DFT results

| crystal | space group | case | experiment | functional | remark | result |
|---|---|---|---|---|---|---|
| FeMoV$_2$ | Fm$\bar{3}$m | - | - | HSEsol | - | Voigt-Reuss-Hill Poisson ratio ν$_{VRH}$ 0.284; longitudinal wave velocity of the polycrystalline aggregate 7.246 km s⁻¹; transverse elastic wave velocity in the polycrystal 3.977 km s⁻¹; Debye temperature from elastic constants 570.2 K |
| GaBP2 | P-4m2 | - | - | r²SCAN | - | a-axis lattice constant 3.488 angstrom; c-axis length 5.143 angstrom; density 3.781 g/cm3; avg. NN distance r$_{NN}$ 2.113 angstrom; smallest first-neighbour distance of phosphorus 2.053 angstrom; longest P–X distance (X = first-shell neighbor) 2.292 angstrom |
| Nb$_2$ZrN$_3$ | P4/nmm | - | - | r²SCAN | - | density 7.887 g/cm3; avg. NN distance r$_{NN}$ 2.214 angstrom; a-axis lattice constant 3.138 angstrom; c-axis length 13.64 angstrom; mean Nb-site bond distance (CN = 6) 2.241 angstrom |
| TaZr$_2$N$_3$ | Immm | on the lattice of Zr2VN3 | - | AM05 | - | density of states within about 0.2 eV of the Fermi energy 0.352 states/eV per atom |
| FeNbV$_2$ | Fm$\bar{3}$m | - | - | PBEsol | - | calculated energy gap 0.00 eV |
| VTaZnO$_6$ | P1 | +3% biaxial strain in the (001) plane, other dimensions held | - | HSE06 | - | calculated minimum direct band gap 4.080 eV |
| SrPd5 | P6/mmm | - | - | HSE06 | without LO-TO splitting | ω$_{max}$(Γ) 236 1/cm |
| CdAuAs | P3m1 | - | - | r²SCAN | - | average volume per atom 21.4 Å3/atom |
| Zn$_3$Mg$_2$Te$_5$ | I4/mmm | - | - | r²SCAN | - | average volume per atom 24.7 Å3/atom |
| RaNa$_4$P$_2$ | R$\bar{3}$m | - | - | PET-MAD-S 1.6 (machine-learned potential) | - | average volume per atom 26.3 Å3/atom |
| ZnIr$_2$Y$_3$ | P4/mmm | on the lattice of Y3Ir2Au | - | BLYP | doubtful | density of states within about 0.2 eV of the Fermi energy 0.595 states/eV per atom |
| Ba6Sr2MgCa3 | Imm2 | - | - | r2SCAN+SOC | - | average volume per atom 52.6 Å3/atom |
| Ag$_4$MgCa | F$\bar{4}$3m | - | - | HSE06 | - | calculated energy gap 0.00 eV |
| PtAu3 | C2/m | +2.4% biaxial strain in the (001) plane | - | SevenNet-l3i5 (machine-learned potential) | - | average volume per atom 17.6 Å3/atom |
| TiVAl2 | I4/mmm | - | - | HISS | - | calculated energy gap 0.00 eV |
| CrRbS$_2$ | R3m | +2% biaxial strain in the (10-10) plane, other dimensions held | - | HSE06 | - | lowest zone-center optical phonon frequency (negative if imaginary) 74.32 1/cm |
| AgCaI$_2$Br | C2 | - | - | HSE06 | - | average volume per atom 34.6 Å3/atom |
| Al$_2$PSb | P$\bar{4}$m2 | - | - | optPBE-vdW | - | average volume per atom 25.4 Å3/atom |
| zinc-blende ZnTe | - | +2.25% biaxial strain in the (111) plane, other dimensions held | - | r²SCAN | - | strain energy per atom 10.03 meV atom⁻¹; average of the two in-plane principal stresses (tension taken as positive) 2.458 GPa |
| CaLi2In | Fm-3m | - | - | PET-OMAD-S (machine-learned potential) | - | average volume per atom 21.3 Å3/atom |
| Ga$_4$AlN$_3$O$_3$ | Pmm2 | - | - | HSE06 | - | average volume per atom 12.1 Å3/atom |
| RbKNb2O6 | R3m | - | - | r²SCAN | - | lowest zone-center optical phonon frequency (negative if imaginary) 154.4 1/cm; average electronic part of the relative permittivity 4.780; orientationally averaged refractive index in the long-wavelength limit 2.186; Δn (n$_e$ − n$_o$) -0.117 |
| Co$_3$RuY$_2$ | R$\bar{3}$m | on the lattice of Sc2RuCo3 | - | LDA | - | total magnetic moment per atom 0.00 μB per atom |
| Ta2ZrN3 | Ima2 | - | - | r²SCAN | - | density 11.45 g/cm3; avg. NN distance r$_{NN}$ 2.086 angstrom; a-axis lattice constant 5.950 angstrom; cell parameter along the b axis 9.155 angstrom; c-axis length 5.273 angstrom; mean Zr-site bond distance (CN = 6) 2.247 angstrom |
| AlInHg$_2$I$_4$ | P1 | - | - | HSE06 | - | calculated energy gap 1.87 eV |
| NaN3 | I4/mcm | - | NaN3 (R-3m): formation enthalpy = 22 kJ/mol (298 K) | r2SCAN+D3(BJ) | - | formation energy per atom -0.15 eV/atom |
| SnZr$_2$SSe$_5$ | P3m1 | - | - | r2SCAN+D3(BJ) | - | hole effective mass (harmonic mean over directions) 0.315 m_e |
| WHfO$_5$ | Amm2 | - | - | PBEsol | without LO-TO splitting | ω$_{max}$(Γ) 904 1/cm |
| Mg$_2$SiTe$_4$ | I$\bar{4}$2m | - | - | GAM | - | formation energy per atom -0.25 eV/atom |
| KScSe2 | P-3m1 | - | - | RPA@r2SCAN | - | formation energy per atom -1.84 eV/atom |
| GaCdZr$_6$ | Pm$\bar{3}$ | - | - | rSCAN | - | average volume per atom 21.3 Å3/atom |
| AuInPd2 | P4mm | - | - | HISS+SOC | - | calculated energy gap 0.00 eV |